When Be incorporated on the Al sublattice (Be<sub>Al</sub>) in Al1 N1 (-1 charge state, 1 × 10²⁰ defects per cm³, excluding scattering by free carriers, isotropic average) is calculated with r2SCAN + T-matrix and Boltzmann transport (remark: this method missed its lab check on dopants that give free carriers), the lattice thermal conductivity at 300 K with defect scattering from the mass difference only is 291 W m⁻¹ K⁻¹.